First-principles data

Task: estimate the r²SCAN result for the (102) surface of CuPt2 (space group Pnma) (remark: on (102), with the saddle 0.78 eV below the gas).
Answer: dissociative adsorption barrier of gas-phase H2S (r2SCAN) 0.00 eV